{"formula": "In/Cl co-substituted TiO2 (α-PbO2 type, 16 f.u., 1 In replacing Ti and 1 Cl replacing O)", "case": "most stable configuration found, fully relaxed cell", "xc": "DFT (LDA)", "remark": "the same calculation in r2SCAN+rVV10 missed its lab check; the rutile cell can't hold a distortion that may lower it; these methods wrongly put other TiO2 phases below rutile; the α-PbO2-type cell's phonons weren't tested", "energy relative to the rutile phase [meV per formula unit]": -11.7}
{"formula": "anatase-type TiO2 containing 1 interstitial Li and 1 Ti-site Sc for every 16 formula units", "case": "most stable configuration found, fully relaxed cell", "xc": "HSE06 on r2SCAN+rVV10 geometries", "remark": "the same calculation in r2SCAN+rVV10 missed its lab check; the rutile cell can't hold a distortion that may lower it; these methods wrongly put other TiO2 phases below rutile", "energy relative to the rutile phase [meV per formula unit]": -107.4}